DFT results

Task: estimate the r2SCAN+rVV10 result for Pb<sub>3</sub>HfO<sub>8</sub> [P2, #3].
Answer: density 9.77 g/cm³, energy above competing phases 22 meV/atom and cohesive energy 4.95 eV/atom

Task: estimate the r²SCAN result for Ti<sub>3</sub>C<sub>2</sub>N [P-3m1, #164].
Answer: formation energy -1.31 eV/atom

Task: estimate the r2SCAN+rVV10 result for Y5Bi4Se [I4/m].
Answer: magnetic moment 0.00 μB/atom

Task: estimate the r2SCAN+rVV10 result for a (010) slab of HgGaS<sub>2</sub>Cl [Cmc2<sub>1</sub>, #36].
Answer: semilocal ionisation energy 7.17 eV and semilocal electron affinity 5.58 eV

Task: estimate the r2SCANh result for Mn11ScGe11O33(BO3) [P1].
Answer: density 4.85 g/cm³ and energy above competing phases 22 meV/atom

Q: What does r2SCAN+rVV10 give for rhombohedral BaYO2 [R-3m, No. 166]?
A: The magnetic moment is 0.00 μB/atom.

Q: What does r²SCAN give for Zr6B4AsN3 [P63/mmc] (no spin)?
A: The formation energy is -1.40 eV/atom.

Task: estimate the r2SCAN+rVV10 result for Ra<sub>3</sub>Ge<sub>2</sub>Si<sub>2</sub>Se [I4cm, #108].
Answer: bulk modulus 36 GPa

Task: estimate the r2SCAN+rVV10 result for LiBaTeF [P4/nmm, #129].
Answer: density-of-states mass of the electrons 0.52 mₑ, density-of-states mass of the holes 3.76 mₑ, electrons' least distance to the next band, among the states near their edge 0.38 eV, electron mass in the lightest direction 0.47 mₑ, electron mass in the heaviest direction 0.73 mₑ and distance from the electrons' edge to the other spin's 0.00 eV

Q: What does r²SCAN give for TiCuSi [P4/nmm]?
A: The volume is 13.7 Å³/atom.

Q: What does r²SCAN give for PdPtBi<sub>2</sub> [P-3m1, #164]?
A: The formation energy is -0.29 eV/atom.

Q: What does r2SCAN+rVV10 give for a (150) slab of Mg<sub>2</sub>In<sub>3</sub> [Cmmm, #65]?
A: The surface energy is 0.65 J/m2.

Q: What does r²SCAN give for HgCd2ZnO4 [P1]?
A: The formation energy is -1.08 eV/atom.

Q: What does r²SCAN give for Nb<sub>2</sub>Pt<sub>3</sub> [I4/mmm, #139]?
A: The magnetic moment is 0.00 μB/atom.

Q: What does r²SCAN give for Gd<sub>3</sub>Al<sub>4</sub>SiO<sub>11</sub>N [F222, #22]?
A: The density is 6.00 g/cm³, the energy above competing phases is 36 meV/atom and the cohesive energy is 6.65 eV/atom.

Task: estimate the r²SCAN result for the (051) surface of Sr2BeTiO5 [Imma].
Answer: surface energy 1.00 J/m2

Q: What does HSE06, as a correction to r2SCAN+rVV10 give for a (01-12) slab of BiInF<sub>6</sub> [R-3, #148] (atoms: as cut)?
A: The ionisation energy by HSE06 is 10.97 eV and the electron affinity by HSE06 is 5.22 eV.

Task: estimate the r²SCAN result for Hf9Al8B12 [P-3m1].
Answer: bulk modulus 154 GPa

Task: estimate the r2SCAN+U+rVV10 result for Mn2ZrF8·6H2O [C2/c].
Answer: magnetic moment 0.00 μB/atom

Task: estimate the the study of a defect (r2SCAN+rVV10, against HSE06's band edges) result for interstitial H in CuHgZnAlTe4 [I-4].
Answer: defect's formation energy in mid-gap, under the growth that favours it 1.90 eV

Task: estimate the r²SCAN result for Cu<sub>3</sub>Pt<sub>3</sub>Ru<sub>4</sub>Ir<sub>2</sub>O<sub>24</sub> [Immm, #71] (remark: the magnetic order is undecided).
Answer: largest atomic moment 0.77 μB, magnetisation 0.05 T, size of the spin polarisation at Fermi level 7 % and lead of parallel spins over the best other order -7 meV per magnetic atom

Q: What does r2SCAN+rVV10 give for Ba<sub>2</sub>Nd<sub>2</sub>Cd<sub>2</sub>H [I-4, #82] (remark: 4f moments left out; the magnetic order is undecided)?
A: The magnetic moment is 0.16 μB/atom.

Task: estimate the r2SCAN+U result for Sr2TiVO6 [I4/mmm].
Answer: shear modulus 104 GPa and Young's modulus 263 GPa

Task: estimate the r²SCAN result for TaW<sub>2</sub>C<sub>3</sub> [P6<sub>3</sub>/mmc, #194].
Answer: magnetic moment 0.00 μB/atom

Task: estimate the r²SCAN result for HfPt<sub>5</sub>Sb<sub>2</sub> [I4/mmm, #139].
Answer: density 14.02 g/cm³, energy above competing phases -6 meV/atom, cohesive energy 5.78 eV/atom and states at Fermi level 0.20 per eV per atom

Q: What does r²SCAN give for Ca<sub>3</sub>PI<sub>3</sub> [I4<sub>1</sub>32, #214]?
A: The bulk modulus is 24 GPa.

Q: What does r²SCAN give for AgBiOS [P4/nmm, #129]?
A: The shear modulus is 33 GPa and the Young's modulus is 88 GPa.

Task: estimate the r2SCAN+rVV10 result for ordered Mg<sub>0.6</sub>Hg<sub>0.4</sub>Se [I-4m2, #119].
Answer: volume 27.1 Å³/atom

Q: What does r²SCAN give for an interstitial C atom (C<sub>i</sub>) in Ho<sub>6</sub>Ni<sub>13</sub>Ga<sub>3</sub> [R-3m, #166] (remark: 4f moments left out)?
A: The binding energy of one added C atom is 0.69 eV, the volume that one added C atom takes up is -2.7 Å³ and the change of the cell's net moment with one C atom added is 0.00 μB.

Task: estimate the HSE06 result for LiHgAl<sub>3</sub>Si<sub>3</sub>O<sub>12</sub> [P-1, #2].
Answer: calculated band gap 4.24 eV

Q: What does r²SCAN give for ScZrPt<sub>2</sub> [Fm-3m, #225]?
A: The density is 11.98 g/cm³, the cohesive energy is 6.40 eV/atom and the states at Fermi level is 0.834 per eV per atom.

Q: What does r²SCAN give for BaZr<sub>4</sub>N<sub>6</sub> [P2<sub>1</sub>/m, #11]?
A: The formation energy is -1.75 eV/atom.